{"formula": "antipolar orthorhombic (Pbca) ZrO2 co-doped with 6.25 cat.% Ga and 6.25 cat.% V", "case": "unstressed, disorder represented by a single Zr28Ga2V2O64 quasirandom cell", "xc": "r2SCAN", "remark": "not checked against measurements", "ΔE relative to the monoclinic phase [meV per formula unit]": 69.0}